DFT results

hexagonal MoTe₄W in P6̄m2, +1.5% (0001) biaxial strain by optB88-vdW → hole conductivity effective mass (directional harmonic mean) 1.179 m₀, strain energy 5.415 meV atom⁻¹, avg. in-plane stress (+ = tension) 2.079 GPa
triclinic Cd₄GeN₈Si₂Sn in P1, in the Zn₄SnGeSi₂N₈ lattice by PBE+D3 → hole conductivity effective mass (directional harmonic mean) 1.409 m₀